DFT results

gallium nitride (GaN), Rh-for-Ga substitution, charge +1, spin 1/2, about C1 symmetry, nucleus: N with 3 Ga at 1.94 to 1.98 Å and 1 Rh at 2.00 Å, 2.0 Å from the atom with the most spin / PBEsol on HSE06 geometries / isotropic ¹⁴N hyperfine coupling a 18.1 MHz / axial ¹⁴N hyperfine coupling b (A∥ = a + 2b) 7.78 MHz / quadrupole coupling eQVzz/h of ¹⁴N 0.86 MHz / net spin on the atom (in its Voronoi cell) 0.156 electrons
wurtzite AlN (P63mc), Sb on N's site, charge +1, spin 1/2, about C3v symmetry, nucleus: N with 4 Al at 1.87 to 1.90 Å, 3.07 Å from the atom with the most spin, mean of 3 alike / r2SCAN on HSE06 geometries (remark: in a test radical the isotropic part was over 25% off the all-electron value) / isotropic ¹⁴N hyperfine coupling a 15.0 MHz / axial ¹⁴N hyperfine coupling b (A∥ = a + 2b) 4.15 MHz
beta-silicon nitride (P6$_{3}$/m, No. 176), Rh interstitial, charge 0, spin 1/2, about C1 symmetry, nucleus: N with 3 Si at 1.75 Å, 2.58 Å from the atom with the most spin / hybrid DFT (HSE06) / isotropic ¹⁴N hyperfine coupling a 7.30 MHz / axial ¹⁴N hyperfine coupling b (A∥ = a + 2b) 1.50 MHz / quadrupole coupling eQVzz/h of ¹⁴N -1.62 MHz / field-gradient asymmetry η 0.09 / net spin on the atom (in its Voronoi cell) 0.029 electrons / net s spin on the atom (in its PAW sphere) 0.003 electrons
hexagonal boron nitride, defect pair of a Mg-for-B substitution and a C-for-N substitution, at the measured lattice, charge +1, spin 1/2, about Cs symmetry, nucleus: N with 3 B at 1.44 to 1.45 Å, 2.45 Å from the atom with the most spin, mean of 2 alike, the lower in isotropic coupling's size of 2 such / r2SCAN on HSE06 geometries (remark: in a test radical the isotropic part was over 25% off the all-electron value) / isotropic ¹⁴N hyperfine coupling a 6.57 MHz / axial ¹⁴N hyperfine coupling b (A∥ = a + 2b) 2.02 MHz